HSE03 predicts that the (001) surface of SrSeO4 [I41/a] (12.1 Å film) has a calculated E_gap of 5.5 eV.
r2SCAN+SOC predicts that the HfMgPdZr (110) surface [No. 99] (13.8 Å slab) (remark: doubtful: it includes the strain energy of another functional's geometry) has a surface energy of 1.7 J/m^2.